DFT results

Formula & System & Method & DOS near EF (about ±0.2 eV) [states/eV per atom] \\
\hline
MgZr2 & slab model of the (10-11) surface, ≈14 Å thick, Mg → In substitution at the outermost Mg sites & DFT-LDA & 1.076 \\